FeMnSe<sub>3</sub> [P2<sub>1</sub>/m] by LDA -> theoretical band gap 0.0 eV
InGaAlSb3 [Cm], +3% uniaxial strain along [001], other dimensions held by evGW0@r2SCAN -> theoretical band gap 0.9 eV
Mn<sub>2</sub>Co<sub>2</sub>Al<sub>7</sub> [C2/m] by r2SCAN -> magnetic moment per atom 0.6 μB per atom
Cs<sub>2</sub>ScI<sub>5</sub> [P4/mmm], under uniaxial strain of +1.5% in the [001] direction by DSH -> theoretical band gap 4.7 eV
Na<sub>2</sub>BaSrB<sub>2</sub>O<sub>6</sub> [Cm] by PBEsol -> conduction-band effective mass 0.51 m₀
IrAuS<sub>4</sub> [P2/m] by PBEsol -> lowest optical-branch frequency at the BZ center (negative for an imaginary mode) 73.99 cm-1
KGaGeO<sub>4</sub> [C2] by LDA (remark: doubtful) -> direction-averaged hole mass m<sub>h</sub> (harmonic mean) 4.891 m₀
Pb2Cd4Se3Te3 [Cm] by GLLB-SC (remark: doubtful) -> direction-averaged hole mass m<sub>h</sub> (harmonic mean) 0.692 m₀